Calculated properties

At the scalar-relativistic MP2 level, a pair of neutral B and Pb atoms in vacuum (lowest electronic state found, relative to the separate atoms) (remark: not checked against measurements) shows an interaction energy at a separation of 0.3 Å of 2680.4 eV, an interaction energy at a separation of 0.35 Å of 1825.7 eV, an interaction energy at a separation of 0.4 Å of 1283.8 eV, an interaction energy at a separation of 0.45 Å of 931.8 eV, an interaction energy at a separation of 0.5 Å of 693.9 eV and an interaction energy at a separation of 0.6 Å of 399.5 eV. According to HSE06-D3(BJ)//r²SCAN+rVV10, CF3C2H4SH adsorbed on amorphous Al2O3 with 7.2 OH per nm² (1.11 nm² cell) (remark: not checked against measurements; one patch of a glass that a learned potential made; the slab has a lower form) has a molecular ΔE_ads (negative for binding) of -0.98 eV. At the ωB97M-V//ωB97X-D3(BJ) level, the gas-phase dissociation GaH3(NMe3)⁻ (in loosely held pieces) → GaH3⁻ + NMe3 (remark: not checked against measurements; the ion is at best metastable; a dipole-bound anion wouldn't show in this basis) shows a D(0 K) of 0.17 eV. At the r²SCAN+rVV10 level, t-phase Hf0.5Zr0.5O2 (space group P42/nmc) with 6.25 cation% Si (clamped to the polar phase's (001) plane at +2% biaxial strain, in its own lowest orientation, one quasi-random Hf15Zr15Si2O64 cell) (remark: the tetragonal cell is distorted, and is tetragonal only on average) shows a mass per unit volume of 7.733 g cm⁻³ and an effective polar-mode frequency of 284 cm⁻¹. At the r²SCAN + Kubo-Greenwood on PBEsol geometries level, randomly located carbon interstitial defects (C_i) in cubic Ir in Fm-3m (12.0 per 100 lattice sites, atoms at rest, averaged over directions) (remark: not checked against measurements; spin-orbit coupling, which is left out, would probably raise it) shows a residual electrical resistivity of 24.6 μΩ-cm and a ρ_res/c (c = defect concentration) of 2.0 μΩ cm per % of sites. At the ωB97M-V//ωB97X-D3(BJ) level, gaseous MoO2Me (name: methyldioxomolybdenum) (remark: a ground state's spin is unsure) shows an energy of the relaxed anion relative to the anion at the neutral geometry of -0.36 eV. At the ωB97M-V//r²SCAN+rVV10 level, the reaction O-H* + Ru(C6H6)(chd) → O-Ru(C6H6)(chd·H)* (Ru(C6H6)(chd) = (benzene)(1,3-cyclohexadiene)ruthenium) on SiOCH, modeled as methylated amorphous SiO2 with 2.8 Si-CH3 and 1.4 OH per nm² (1.45 nm² cell) (remark: not checked against measurements; one patch of a glass that a learned potential made; the slab may have a lower form) shows a reaction energy with the products still adsorbed, referenced to the separated reactants of -0.81 eV. At the rev-vdW-DF2 level, an ordered monolayer of the sulfonic acid C18H38O3S (R-SO3H → RSO3* + H*, R = octadecyl, H* on a surface anion) on clean (-111) surface of monoclinic ZrO2 (2.25 molecules per nm², 1 per cell) (remark: this kind of calculation missed its lab check) shows a film thickness from the topmost atom of the uncoated substrate to the topmost atom of the monolayer, ignoring hydrogen of 10.9 Å. According to DFT-r2SCAN, nitrogen interstitial migration in Si (path: the lowest for long-range travel, charge -1) (remark: a rival form or path lies close; this method missed its lab check) has an activation energy for migration under hydrostatic strain, volume change -1.5% of 0.369 eV, an activation energy for migration under hydrostatic strain, volume change +1.5% of 0.519 eV, an Em at +2% biaxial (001) in-plane strain, most favourable orientation of 0.329 eV, a migration energy at -1% strain under uniaxial stress along [110], most favorable orientation of 0.298 eV and a migration energy at +1% strain under uniaxial stress along [110], most favorable orientation of 0.477 eV. According to rev-vdW-DF2 with HSE06 band edges, Cr on Li's site in ferroelectric LiNbO3 in R3c (with the pure elements as reservoirs) (remark: not checked against measurements) has a defect formation energy at mid-gap of -0.64 eV and a preferred defect charge q with the electron chemical potential at mid-gap of 2 e. According to DFT-HSE06, Nb on Zr's site in free-standing monolayer 1T-ZrS2 (remark: such sites, shapes and spins missed their lab check) has a net spin polarization N_↑ − N_↓ in the +1 charge state of 0.0 μ_B, a nearest-neighbour Nb–S distance in charge state +1 of 2.40 Å, a Bader (QTAIM) charge of the Nb atom, q = +1 of 2.15 e, a net spin polarization N_↑ − N_↓ in the 0 charge state of 1 μ_B, a nearest-neighbour Nb–S distance in charge state 0 of 2.47 Å and a Bader (QTAIM) charge of the Nb atom, q = 0 of 1.96 e. At the HSE06 ΔSCF level, a Si atom (bonded to 4 Si at 2.35 to 2.48 Å; 2.2 Å from the defect's centre; 7.6 Å into the Si from the interface) at a Si vacancy (charge -1; spin moment 1 μB; 8.8 Å into the Si from the interface) in a stack of SiO2 on Si(001) (model 3) (remark: atoms' shifts narrowly missed their lab check; one small model of the interface; the mean of any spin-split line; atoms move off their sites; the frozen core made Si's shifts 12% too large in test molecules) shows a XPS binding-energy shift of Si 2p from the same atom's defect-free value of -0.47 eV. At the r²SCAN+rVV10 level, the reaction N-H* + Hf(NMe2)4 → N-Hf(NMe2)3* + HNMe2 (Hf(NMe2)4 = tetrakis(dimethylamido)hafnium) at a full inhibitor layer of trichloro(propyl)silane (bound by Si(nPr)Cl3 + H* → SiC3H7Cl2* + HCl; 2.6 per nm²), less one molecule per cell, on amorphous Si3N4 with 4.3 NH2 and 4.3 NH per nm² (1.16 nm² cell) (remark: one patch of a glass that a learned potential made; the slab has a lower form) shows a shorter reacting H-N distance at the transition state of 1.10 Å, a longer of the two reacting H-N distances at the TS of 1.57 Å, a shorter reacting Hf-N distance at the transition state of 2.22 Å and a longer of the two reacting Hf-N distances at the TS of 3.00 Å. At the r²SCAN+rVV10 level, HfO2 (polar orthorhombic Pca2₁) doped with Mg on 3.12% of the cation sublattice and charge-balanced by vacancies on 1.56% of O sites ((111) film at 0% biaxial strain, one quasi-random Hf31MgO63 cell) (remark: not checked against measurements) shows a mean static relative permittivity at constant strain of 20.8, an out-of-plane static dielectric constant at fixed strain of 21.0, a one third of the trace of the optical dielectric tensor of 4.66, a long-axis (a) static dielectric constant, strain-clamped of 18.5, a κ along b (static, fixed strain) of 22.2 and a static dielectric constant along the polar c axis at fixed strain of 21.6. According to r²SCAN+rVV10//rev-vdW-DF2, the reaction SiClI* → SiI* + Cl* on Si-terminated Mo3Si(110) (remark: not checked against measurements) has a ΔE_rxn (species adsorbed separately) of 0.09 eV. At the RPBE//rev-vdW-DF2 level, the reaction Ni(CH2CHCH2)(Cp)* → Ni(CH2CHCH2)* + (Cp)* on Ni(111) (remark: the saddle is mainly another motion than the bond's breaking) shows a saddle-point energy with respect to the gaseous reactant of 1.32 eV. According to transition-state theory on ωB97M-V//PBE0-D3(BJ), the gas-phase reaction Hf(MeCp)(NMe2)3 → Hf(MeCp)H(NMe2)2 + MeN=CH2 (remark: not checked against measurements) has a base-10 logarithm of the high-pressure limiting rate constant (in s⁻¹) at 200 °C of -8.9, a base-10 logarithm of the high-pressure limiting rate constant (in s⁻¹) at 300 °C of -5.1 and a base-10 logarithm of the high-pressure limiting rate constant (in s⁻¹) at 400 °C of -2.5. According to r²SCAN on r²SCAN+rVV10 geometries, the reaction Si-H + CH3OH → Si-OCH3 + H2 of one molecule with one Si-H bond in hydrogenated amorphous silicon nitride (SiN:H) with 20% H (modelled as Si44N62H26) (at one 1.47 Å bond picked for a low transition state, with the attacked Si bonded to 1 H and 3 N, and the leaving H to 1 Si) (remark: the same calculation in r2SCAN+rVV10 missed its lab check on reaction energies; the glass is a bond-switching model) has an energy change on reaction (starting from the free gas and the empty glass, by-product lost to the gas phase, negative if energetically favoured) of -0.65 eV. At the optB88-vdW//rev-vdW-DF2 level, CH3C(C)CH(ads) → CH2C(C)CH(ads) + H(ads) on the Ru(10-15) surface (remark: not checked against measurements) shows a ΔE_rxn (species adsorbed separately) of 0.32 eV. At the RPBE//rev-vdW-DF2 level, C2H6(a) → 2 CH3(a) over the Al/Rh-terminated RhAl(110) facet (remark: the reactant is unbound in this method, so this means little) shows a forward barrier Ea,fwd, referenced to the adsorbed reactant of 2.78 eV. According to RPBE on r²SCAN geometries, vacancy-assisted aluminum migration in cubic TaC in Fm-3m (on Ta's site, paired with a vacancy of Ta) (remark: not checked against measurements) has a solute–vacancy binding enthalpy at 0 K (positive when the pair is bound) of -0.10 eV. According to HSE06 on r²SCAN geometries, an O atom (bonded to 3 In and 1 Zn; 2.67 Å from the defect) at an O vacancy holding two H (charge +2; as one H on metal and a hydroxyl; the missing O was bonded to 3 In and 1 Ga; nearest metals Ga at 1.9 Å, In at 2.3 Å, In at 2.4 Å, In at 2.6 Å and In at 3.5 Å) in underdense amorphous InGaZnO4 of density 5.53 g/cm³ (remark: such values missed their lab check; a learned potential made the glass; includes a lasting rearrangement of the glass) has a ¹⁷O quadrupole coupling constant (C_Q) of 3.80 MHz. At the PBE0-D3(BJ) level, gaseous [AlF3]2 shows a dipole moment of 0.01 D, an energy of the highest occupied molecular orbital of -12.02 eV, a calculated frontier orbital energy gap of 10.56 eV, a zero-point vibrational energy (ZPVE) of 46.7 kJ mol⁻¹, a S°(298 K) of 388 J/(mol K) and a harmonic frequency of the mode with the highest IR intensity of 977 cm⁻¹. At the r²SCAN with HSE06 band edges level, titanium incorporated on the aluminum sublattice (Ti_Al) in B3 AlP (remark: this method missed its lab check on levels) shows a zero-phonon line energy E_ZPL for capture of a hole by the defect with charge 0 of 1.32 eV, a Franck-Condon shift dFC for capture of a hole by a center of charge 0 of 0.17 eV, an average vibrational quantum for hole capture by a center of charge 0 of 47 meV, a Huang–Rhys factor (lower bound) for hole capture in the 0 charge state of 3.7, a classical activation energy for non-radiative capture of a hole by the defect with charge 0 of 1.91 eV and a PL FWHM (300 K, hole capture, initial charge 0) of 0.25 eV. At the LDA on r²SCAN+rVV10 geometries level, a free-standing (111) film of 5 cation layers cut from monoclinic (P21/c) HfO2 (at -3% biaxial strain, bare) (remark: not checked against measurements) shows a specific surface energy (mean of both faces, relative to the equally strained crystal) of 1.58 J/m^2, an E_rel (ref. bulk m-phase, P21/c, at zero strain) of 491.0 meV per cation, an excess energy of the equally strained parent bulk over the zero-strain bulk monoclinic polymorph (P21/c) of 40.9 meV per cation and an abs. face-to-face vacuum-level offset of 0.00 eV. According to optB86b-vdW, polar α-In2Se3-type monolayer Ga2Se3 covered with a monolayer of ZrSe2 (1×1 on 1×1 cells, the polar layer strained to fit, as the polar layer's dipole switches from away from ZrSe2 to toward it) (remark: not checked against measurements; rough, as the gap is nearly or fully closed) has a ΔE/A of 0.53 meV/Å², a ΔVBO (ZrSe2 VBM − polar-layer VBM) of -0.738 eV and a change in the site-averaged electrostatic potential difference (ZrSe2 minus polar layer) of 0.746 V. According to r²SCAN+rVV10 with HSE06 band edges, Cu on W's site in 2H-WS2 in P63/mmc (remark: a lower state may be missing; such peaks were too low in GaN; this method missed its lab check on levels) has a luminescence peak if a centre of charge -2 captures a hole radiatively of 1.14 eV. According to r²SCAN+rVV10, Li/Nb co-substituted wurtzite GaN with cation-site fractions of 12.5% Li and 12.5% Nb (stress-free, one quasi-random Ga36Li6Nb6N48 cell) has an ECN of N of 3.8 and a mean bond length around N of 1.955 Å. At the PBEsol + Boltzmann transport with a constant mean free path level, tetragonal Pd5CdSe in P4/mmm (r2SCAN structure) (remark: not checked against measurements) shows a [ρ(B) − ρ(0)]/ρ(0) (orbital, B ⊥ J, mean of three axes, Bλ = 100 T nm) of 2.2 %, a [ρ(B) − ρ(0)]/ρ(0) (orbital, B ⊥ J, mean of three axes, Bλ = 1000 T nm) of 52 %, an orbital magnetoresistance with field parallel to current (average of three axes, B times mean free path = 100 T nm) of 0.66 % and an orbital magnetoresistance with field parallel to current (average of three axes, B times mean free path = 1000 T nm) of 16 %. According to harmonic transition-state theory on rev-vdW-DF2, Si3H8_ads + F_ads → SiH3SiH2SiH2_ads + HF_ads over IrSi(011) with Si termination (cell axes b < a < c) (remark: this method missed its lab check on barriers) has a lg(kf/s⁻¹) at 200 °C, site-normalised, unit coverages of -3.6, a lg(kf/s⁻¹) at 300 °C, site-normalised, unit coverages of -0.8 and a lg(kf/s⁻¹) at 400 °C, site-normalised, unit coverages of 1.1. According to r²SCAN+rVV10, Zr-substituted wurtzite AlN (cation-site fraction 6.25%) with compensating cation vacancies (cation-site fraction 2.08%) (stress-free, one quasi-random Al44Zr3N48 cell) has a static dielectric constant in the c-plane, strain-clamped of 8.35 and an ε∥(0) for E ∥ c at fixed strain of 11.66. According to optB88-vdW//rev-vdW-DF2, orthorhombic PdF2 in Pbca (remark: not checked against measurements; counts from a falsely ferromagnetic state of an element; open d shells are described poorly without a U) has a ΔfG at T = 200 °C, harmonic, referenced to Pd(s) + F2(g) at p(F2) = 1 bar of -0.986 eV atom⁻¹, a ΔfG at T = 300 °C, harmonic, referenced to Pd(s) + F2(g) at p(F2) = 1 bar of -0.934 eV atom⁻¹ and a ΔfG at T = 400 °C, harmonic, referenced to Pd(s) + F2(g) at p(F2) = 1 bar of -0.883 eV atom⁻¹.